Computed values

crystal & system & method & remark & E$_{bind}$ (positive means attraction) for Mg$_{\mathrm{Hf}}$′′ + Ta$_{\mathrm{Hf}}$′′′′ -> (Mg$_{\mathrm{Hf}}$–Ta$_{\mathrm{Hf}}$)′′′′′′ [eV] \\
\hline
ferroelectric orthorhombic hafnium dioxide & substitutional tantalum on the hafnium site paired with substitutional magnesium on the hafnium site & PBE0 & some electrons of Mg_Hf–Ta_Hf(-6) may be the host's own; Mg_Hf–Ta_Hf(-6) may not be converged; some electrons of Ta_Hf(-4) may be the host's own & -1.04 \\